Computed values

According to r²SCAN on HSE06 geometries, Be on Al's site next to Be on Al's site in wurtzite AlN (P63mc) (charge -1, spin 1/2, about Cs symmetry, nucleus: N with 4 Al at 1.88 to 1.91 Å, 2.89 Å from the atom with the most spin, mean of 2 alike) has a quadrupole coupling eQVzz/h of ¹⁴N of 0.13 MHz and a net spin on the atom (in its Voronoi cell) of 0.034 electrons.